We ran r2SCAN-D4/SMD//B3LYP-D4 with no outer waters on the aqueous conversion of [Fe(C6H4O2)(H2O)4]⁺ (octahedral, sextet, ligand bound by 2 phenolic O) to [Fe(C6H4O2)(H2O)3]⁺ (trigonal bipyramidal, sextet, ligand bound by 2 phenolic O) (balanced by liquid water; ligand, in any protonation state: catecholate) (remark: not checked against measurements; a ligand is largely a radical, so the oxidation state is only formal) and found that its standard Gibbs energy change at 25 °C is 31.7 kJ/mol. When a loss peak (mostly the Mo-N stretch of N bonded to Mo and Si) in the infrared difference spectrum (after less before, reacting groups only, field normal to the surface, 20 cm-1 line width) of the step N-MoF5* + NH3 → N-MoF4(NH2)* + HF (earlier: MoF6 binds at N-H and loses F as HF; one surface proton had also moved) on β-Si3N4(0001) with NH2 and NH coverages of 6.0 and 6.0 nm⁻² (slab model with a cell area of 1.5 nm²) is calculated with r2SCAN+rVV10 (remark: such values missed their lab check in r2SCAN+rVV10; the product may have lower forms), the harmonic wavenumber is 1106 cm-1. When a C atom (in a molecule with no bond to the surface; bonded to 3 H and S) of intact adsorbed MeSO3H on amorphous SiO2 with 4.1 Si-CH3 per nm² (coverage 0.69 per nm²) is calculated with HSE06 ΔSCF on r2SCAN+rVV10 geometries (remark: its lab check passed, but had no case like this; one small patch, and a learned potential made the glass), the core-level C 1s binding energy (from the vacuum level of the adsorbate-free surface, calibrated to one measured line) is 290.25 eV. We ran rev-vdW-DF2 on Ir(cyclo[C(CH2)CHCHCHCH])(cod)* → Ir(cod)* + cyclo[C(CH2)CHCHCHCH]* on Ir(211) (cod: 1,5-cyclooctadiene) (remark: this method puts whole depositions too far uphill) and found that its reaction energy (each species adsorbed separately) is -1.09 eV. When BFCl → BCl + F (gas phase) is calculated with r2SCAN-D4//ωB97X-D3(BJ) (remark: not checked against measurements), the bond dissociation energy at 0 K is 5.77 eV. We ran B3LYP-D4/C-PCM on the aqueous oxidation of the Si-H bond of Si(SiH3)(CH3)(OH)-H (a cluster model of silicon with carbon) by H2O2 (3 further explicit waters, etchant at 1 mol/L, multistep oxidation) (remark: this method missed its lab check) and found that its Gibbs energy rise at 25 °C (between the two points that set ωB97M-V's barrier) is 117.7 kJ/mol. When an In atom (bonded to 5 O at 2.05 to 2.17 Å) in amorphous ternary oxide containing indium and zinc in a mole ratio of 1 to 1 (defect-free, melt-quenched sample 2) is calculated with r2SCAN with semicore states (remark: such values missed their lab check, which had only other elements; a learned potential made the glass), the quadrupole coupling C_Q of ¹¹⁵In is 193 MHz. We ran harmonic transition-state theory on RPBE//rev-vdW-DF2 on the reaction Ru(Me-amd)2(CO)2* → Ru(Me-amd)(CO)2* + Me-amd* on Ru/Si-terminated CsCl-type RuSi(110) (Me-amd: N,N'-dimethylacetamidinate) (remark: DFT didn't follow the whole path) and found that its log10 of the backward rate constant in s⁻¹ (300 °C, per site at unit coverages) is -10.1 and its log10 of the reaction probability per collision from the gas (300 °C) is -25.2. We ran r2SCAN+rVV10 on bis(ethylcyclopentadienyl)ruthenium adsorbed on a full inhibitor layer of 3-hexyne (bound by hexyne → C6H9* + ½ H2; 3.3 per nm²) on clean Mo(110) surface (1.54 nm² periodic slab model) (remark: not checked against measurements) and found that its molecular adsorption energy (negative if bound) is -0.81 eV. When a pseudomorphic Ta film on Rh(100) is calculated with r2SCAN+rVV10, the biaxial misfit strain (positive if stretched) (against its own bcc (100)) is -18.7 % and the biaxial misfit strain (positive if stretched) (against fcc (100) at the same volume per atom) is -8.7 %. When an O atom (bonded to 3 In; to 4 In without the defect; 3.60 Å from the defect) at an O vacancy (charge 0; the missing O was bonded to 1 In, 1 Ga and 1 Zn; nearest metals In at 1.5 Å, Zn at 1.7 Å, Ga at 2.7 Å, Zn at 2.9 Å and Zn at 3.5 Å) in a-InGaZnO4 at a low density of 4.75 g/cm³ is calculated with LAK on r2SCAN geometries (remark: such values missed their lab check; a learned potential made the glass; includes a lasting rearrangement of the glass), the quadrupole coupling C_Q of ¹⁷O is 1.70 MHz. When an O atom (bonded to 1 In and 3 Zn; 2.92 Å from the defect) at an O vacancy holding one H (charge +1; as H on metal; the missing O was bonded to 2 In and 2 Zn; nearest metals Zn at 2.0 Å, In at 2.3 Å, Zn at 2.4 Å, In at 2.5 Å and Zn at 2.9 Å) in amorphous In-Ga-Zn oxide (In:Ga:Zn = 5:1:6) is calculated with DFT (r2SCAN) (remark: such values missed their lab check; a learned potential made the glass), the quadrupole coupling C_Q of ¹⁷O is 1.55 MHz and the field-gradient asymmetry η is 0.64. We ran RPBE//r2SCAN+rVV10 on the etch reaction CoCl2(s) + HCOOH(g) → CoCl(HCOO)(g) + HCl(g) of bulk solid CoCl2 (R-3m) (remark: only r2SCAN+rVV10 has a lab check's verdict) and found that its overall reaction energy per atom removed is 1.17 eV. When a free-standing 1.17 nm thick (010) film of NiSi (Pnma) (7 atomic layers, 300 K, current along [100]) is calculated with PBEsol on rescaled r2SCAN geometries (remark: not checked against measurements), the ballistic conductance per width is 9.02 G₀/nm, the ballistic conductance per cross-sectional area is 0.600 ×10¹⁵ S/m², the ratio to the bulk's ballistic conductance per area is 0.917 and the ratio to the bulk's conductivity (at the same constant relaxation time) is 0.652. We ran DLPNO-CCSD(T)/CBS//B3LYP-D4 plus ωB97M-V/SMD solvation on the aqueous cleavage of the Si-N bond of Si(NH2)F2-NHSiH3 (a cluster model of silicon nitride) by OH⁻ (3 further explicit waters, etchant at 1 mol/L, associative path) (remark: this method missed its lab check) and found that its Gibbs energy of the reactant complex relative to the separated reactants (25 °C) is 27.1 kJ/mol, its Gibbs energy of the first transition state relative to the separated reactants (Si-O forms and H transfer, 25 °C) is 48.9 kJ/mol, its Gibbs energy of the first intermediate relative to the separated reactants (adduct, 25 °C) is -41.7 kJ/mol, its Gibbs energy of the second transition state relative to the separated reactants (H transfer, 25 °C) is 11.9 kJ/mol, its Gibbs energy of the second intermediate relative to the separated reactants (adduct, 25 °C) is 10.7 kJ/mol and its Gibbs energy of the third transition state relative to the separated reactants (Si-N breaks and H transfer, 25 °C) is 13.4 kJ/mol. We ran RPBE//PBE0-D3(BJ) on the gas-phase reaction CHCCHCCHCHO → CHCCCCHCHO + H (remark: not checked against measurements) and found that its reaction enthalpy at 298 K is 296.3 kJ/mol.